First-principles data

Q: What does r²SCAN on HSE06 geometries give for interstitial N in wurtzite GaN in P63mc (charge 0, spin 1/2, about Cs symmetry)?
A: The net unpaired spin on all gallium atoms combined is 0.07 electrons and the net unpaired spin on all nitrogen atoms combined is 0.93 electrons.

Q: What does r²SCAN on HSE06 geometries give for N on O's site in beta-Ga2O3 in C2/m (charge +2, spin 1/2, on the O site with 3 Ga at a mean 1.91 Å, about C1 symmetry)?
A: The net unpaired spin on all gallium atoms combined is 0.00 electrons, the net unpaired spin on all nitrogen atoms combined is 0.68 electrons and the net unpaired spin on all oxygen atoms combined is 0.31 electrons.

Task: estimate the PBEsol on HSE06 geometries result for a substitutional Ir impurity at the Ga site in IGZO in P2/m (row-ordered Ga/Zn, charge state +1, S = 1/2, approximate Cs symmetry).
Answer: net unpaired spin on all gallium atoms combined 0.03 electrons, net unpaired spin on all indium atoms combined 0.00 electrons, net unpaired spin on all iridium atoms combined 0.58 electrons, net unpaired spin on all oxygen atoms combined 0.37 electrons and net unpaired spin on all zinc atoms combined 0.02 electrons